DFT results

## InRhLa [P6̄2m], (101̄0) facet, thickness t = 6.5 Å
DFT (r2SCAN) results
avg. NN distance rNN: 2.817 Å
slab thickness between the outermost nuclei: 5.190 Å
shortest interatomic distance: 2.731 Å

## Ga₃Ag₃Ca [P2₁/m], (010) facet, thickness t = 6.5 Å
DFT-PBEsol results
avg. NN distance rNN: 2.690 Å
slab thickness between the outermost nuclei: 4.888 Å
shortest interatomic distance: 2.577 Å

## RuRh2Co [R-3m], (11-20) surface, 7.9 Å film
DFT-PBEsol results
avg. NN distance rNN: 2.484 Å
slab thickness between the outermost nuclei: 6.460 Å
shortest interatomic distance: 2.354 Å

## Pd₆Ge₂S [P6̄2m], (101̄0) facet, thickness t = 17.9 Å
DFT (r2SCAN) results
avg. NN distance rNN: 2.498 Å
slab thickness between the outermost nuclei: 16.03 Å
shortest interatomic distance: 2.400 Å

## γ-lithium iron dioxide, (001) facet, thickness t = 6.1 Å
DFT (r2SCAN) results
avg. NN distance rNN: 2.011 Å
slab thickness between the outermost nuclei: 4.510 Å
shortest interatomic distance: 1.955 Å

## Nb8V2Mo, (100) film, about 8 Å thick (on the ordered crystal's own axes), with Ta for the outermost V
DFT-PBEsol results
avg. NN distance rNN: 2.696 Å
thickness between the outermost atoms: 6.461 Å
nearest-neighbour separation between a substitutional atom and the host film: 2.639 Å

## Co3Al4 [R3m], (11-20) surface, 5.4 Å film
DFT-PBEsol results
avg. NN distance rNN: 2.412 Å
slab thickness between the outermost nuclei: 4.495 Å
shortest interatomic distance: 2.302 Å

## Mo₃Nb₂Ti [Cmm2], (010) facet, thickness t = 4.5 Å
DFT (r2SCAN) results
avg. NN distance rNN: 2.566 Å
slab thickness between the outermost nuclei: 2.395 Å
shortest interatomic distance: 2.403 Å

## V₄MgS₈ [F4̄3m], (001) facet, thickness t = 14.6 Å
DFT-PBEsol results
avg. NN distance rNN: 2.325 Å
slab thickness between the outermost nuclei: 12.77 Å
shortest interatomic distance: 2.203 Å

## MgCd2Zn3S6 [P31m], (10-10) surface, 11.7 Å film
hybrid DFT (HSE06) results
avg. NN distance rNN: 2.356 Å
slab thickness between the outermost nuclei: 10.33 Å
shortest interatomic distance: 2.257 Å

## Ti4Ir3 [P-1], (010) surface, 11.5 Å film
DFT (r2SCAN) results
avg. NN distance rNN: 2.559 Å
slab thickness between the outermost nuclei: 10.58 Å
shortest interatomic distance: 2.453 Å

## Ag₃Au₄ [Immm], (001) facet, thickness t = 10.0 Å
DFT (r2SCAN) results
avg. NN distance rNN: 2.844 Å
slab thickness between the outermost nuclei: 8.530 Å
shortest interatomic distance: 2.837 Å

## SnZr₃ [Pm3̄m], (111) facet, thickness t = 10.2 Å
DFT (r2SCAN) results
avg. NN distance rNN: 3.070 Å
slab thickness between the outermost nuclei: 8.123 Å
shortest interatomic distance: 3.053 Å

## Cu₄Pt [I4/mmm], (110) facet, thickness t = 3.9 Å
DFT (r2SCAN) results
avg. NN distance rNN: 2.439 Å
slab thickness between the outermost nuclei: 1.968 Å
shortest interatomic distance: 2.396 Å

## CoRu₄Mo [P6̄m2], (112̄0) facet, thickness t = 4.0 Å
DFT (r2SCAN) results
avg. NN distance rNN: 2.481 Å
slab thickness between the outermost nuclei: 2.596 Å
shortest interatomic distance: 2.315 Å

## IrBa₃O₆ [C2/m], (010) facet, thickness t = 12.0 Å
DFT (r2SCAN) results
remark: not the ground state
avg. NN distance rNN: 2.140 Å
slab thickness between the outermost nuclei: 11.27 Å
shortest interatomic distance: 1.853 Å

## Al₆Fe₅ [Immm], (001) facet, thickness t = 5.9 Å
DFT-PBEsol results
avg. NN distance rNN: 2.415 Å
slab thickness between the outermost nuclei: 4.151 Å
shortest interatomic distance: 2.371 Å

## Eu₂O₂S [P3̄m1], (101̄1) facet, thickness t = 5.9 Å
DFT-PBEsol results
avg. NN distance rNN: 2.270 Å
slab thickness between the outermost nuclei: 4.659 Å
shortest interatomic distance: 2.115 Å

## FeSbSe [P21/c], (001) surface, 11.3 Å film
DFT (r2SCAN) results
remark: doubtful
avg. NN distance rNN: 2.431 Å
slab thickness between the outermost nuclei: 10.60 Å
shortest interatomic distance: 2.345 Å

## Ni₂SrSi₂N [I4/mmm], (100) facet, thickness t = 5.7 Å
DFT (r2SCAN) results
avg. NN distance rNN: 2.033 Å
slab thickness between the outermost nuclei: 4.001 Å
shortest interatomic distance: 1.686 Å

## SnAg₂CaS₄ [I4̄2m], (100) facet, thickness t = 6.1 Å
hybrid DFT (HSE06) results
avg. NN distance rNN: 2.414 Å
slab thickness between the outermost nuclei: 5.839 Å
shortest interatomic distance: 2.374 Å

## Ta₂PtS₆ [C2/m], ultrathin sheet, 1 monolayer
r2SCAN+D3(BJ) results
avg. NN distance rNN: 2.399 Å
thickness between the outermost atoms: 3.629 Å
unit-cell parameter a: 3.275 Å
b lattice parameter: 18.16 Å

## orthorhombic PtSi [Pnma], (001) surface, 5.9 Å film
DFT (r2SCAN) results
avg. NN distance rNN: 2.399 Å
slab thickness between the outermost nuclei: 4.878 Å
shortest interatomic distance: 2.376 Å

## HfZrS2Te2 [P2/m], sheet, 2 layers
r2SCAN+D3(BJ) results
avg. NN distance rNN: 2.654 Å
thickness between the outermost atoms: 10.26 Å
average interlayer distance d: 6.501 Å

## Ba2Si [Pnma], (001) surface, 5.0 Å film
DFT (r2SCAN) results
avg. NN distance rNN: 3.242 Å
slab thickness between the outermost nuclei: 2.961 Å
shortest interatomic distance: 3.242 Å

## KRb₂OCl [Cmcm], (100) facet, thickness t = 8.2 Å
hybrid DFT (HSE06) results
avg. NN distance rNN: 2.682 Å
slab thickness between the outermost nuclei: 7.089 Å
shortest interatomic distance: 2.506 Å

## AlIn₂N₃ [P3̄m1], (101̄0) facet, thickness t = 5.4 Å
DFT (r2SCAN) results
avg. NN distance rNN: 2.061 Å
slab thickness between the outermost nuclei: 4.611 Å
shortest interatomic distance: 1.906 Å

## La₃P₂S [P3̄m1], (112̄0) facet, thickness t = 4.2 Å
DFT (r2SCAN) results
avg. NN distance rNN: 2.757 Å
slab thickness between the outermost nuclei: 2.010 Å
shortest interatomic distance: 2.740 Å

## InZnMg [P6̄m2], (112̄0) facet, thickness t = 11.6 Å
DFT (r2SCAN) results
avg. NN distance rNN: 2.836 Å
slab thickness between the outermost nuclei: 9.918 Å
shortest interatomic distance: 2.678 Å

## orthorhombic perovskite calcium hafnium sulfide, (100) facet, thickness t = 7.0 Å
hybrid DFT (HSE06) results
avg. NN distance rNN: 2.472 Å
slab thickness between the outermost nuclei: 5.911 Å
shortest interatomic distance: 2.347 Å

## In₆Cu₇ [R3̄m], (101̄1) facet, thickness t = 4.4 Å
DFT (r2SCAN) results
avg. NN distance rNN: 2.573 Å
slab thickness between the outermost nuclei: 3.180 Å
shortest interatomic distance: 2.411 Å

## VGaO2, (11-20) film, about 8 Å thick (on the ordered crystal's own axes), with In for the outermost Ga
DFT-PBEsol results
avg. NN distance rNN: 1.948 Å
thickness between the outermost atoms: 7.225 Å
nearest-neighbour separation between a substitutional atom and the host film: 2.287 Å